Calculated properties

Task: estimate the rVV10 result for neutral antisite S on the Te sublattice (site 6 of 6) in ordered W<sub>0.5</sub>Mo<sub>0.5</sub>S<sub>0.5</sub>Te<sub>1.5</sub> in P3m1, #156 (48-site supercell, all Δμ = 0 relative to the elemental phases).
Answer: ΔE<sub>f</sub> -1.21 eV